Q: What does PBEsol give for Sn8Se5STe2 (F222, no. 22)?
A: The volume per atom is 27.1 Å^3/atom.

Task: estimate the HSE06 result for SrPdBr6 (R-3, no. 148).
Answer: volume per atom 31.3 Å^3/atom